{"formula": "α-cristobalite SiO2(101) surface with 4.9 single silanol groups/nm²", "case": "reaction Y-O-H* + SiCl4 → Y-O-SiCl3* + HCl (next cycle's ligand exchange; following O-H* + YCp3 → O-Y(C5H5)2* + CpH and then O-Y(C5H5)2* + H2O → O-Y(C5H5)(OH)* + CpH and then O-Y(C5H5)(OH)* + H2O → O-Y(OH)2* + CpH; the grafted Y is bonded to three O and one OH of the surface), 1.63 nm² supercell", "xc": "r²SCAN+rVV10", "remark": "a surface group had already gained or lost an atom, unlike in the equation; the starting fragment isn't quite the equation's", "zero-point correction to the activation barrier (from the adsorbed state) [eV]": -0.05, "zero-point correction to the transition-state energy (relative to the separated reactants) [eV]": 0.03, "zero-point correction to the adsorption energy before reaction [eV]": 0.08, "zero-point correction to the reaction energy (from the separated reactants to the separated products) [eV]": -0.07}
{"formula": "clean Ge(001)-2×1, strained by −1.5% in its plane", "case": "reaction SiH3CH3(g) → SiH2CH3* + H* (dissociative adsorption) at the two atoms of one dimer (bare Ge and bare Ge), 2.48 nm² cell", "xc": "r²SCAN+rVV10", "zero-point correction to the activation barrier (from the adsorbed state) [eV]": -0.04, "zero-point correction to the transition-state energy (relative to the separated reactants) [eV]": -0.02, "zero-point correction to the adsorption energy before reaction [eV]": 0.02, "zero-point correction to the reaction energy (from the separated reactants to the product) [eV]": 0.02}
{"formula": "β-Si3N4(0001) surface with 6.0 NH2/nm² and 6.0 NH/nm²", "case": "reaction Ga-N-H* + AlCl3 → Ga-N-AlCl2* + HCl (next cycle's ligand exchange; following N-H* + GaMe3 → N-GaMe2* + CH4 and then N-GaMe2* + NH3 → N-GaMe(NH2)* + CH4 and then N-GaMe(NH2)* + NH3 → N-Ga(NH2)2* + CH4; the grafted Ga is bonded to one N and one NH2 of the surface), 1.50 nm² supercell", "xc": "r²SCAN+rVV10", "remark": "other bonds change too", "zero-point correction to the activation barrier (from the adsorbed state) [eV]": -0.09, "zero-point correction to the transition-state energy (relative to the separated reactants) [eV]": -0.05, "zero-point correction to the reaction energy (from the separated reactants to the separated products) [eV]": -0.11}